When the (0001) Zr3PS4 surface (space group R-3m) is calculated with r2SCAN, the surface energy is 0.0 J/m2.